At the r2SCAN+SOC level, a (110) slab of BiAlPt2Zr2 [I-42d, #122] (11.2 Å thick film) (remark: doubtful: it includes the strain energy of another functional's geometry) shows a surface energy per unit area of 1.7 J/m².
At the PBEsol level, a neutral Bi vacancy in Y6PdBi2 [P31m] (27-atom cell, from the pure elements) shows an E$_{form}$ of 3.4 eV.
According to vdW-DF-cx, the $\mathrm{As_{Al}}$[0] defect (site 2 of 5) in In$_{2}$Al$_{5}$As$_{6}$Sb [Cm, No. 8] (42-site supercell, all Δμ = 0 relative to the elemental phases) (remark: doubtful: it includes the strain energy of another functional's geometry) has an E$_{form}$ of 2.2 eV.
At the PBEsol level, nickel aluminum oxide (NiAl$_{2}$O$_{4}$) [I4$_{1}$/amd, No. 141] shows a density of states N(E) averaged over approximately E$_{F}$ ± 0.4 eV of 0.431 states/eV per atom, a spin polarization near E$_{F}$ of -99.96 % and a maximum atom-resolved spin moment of 1.531 Bohr magnetons.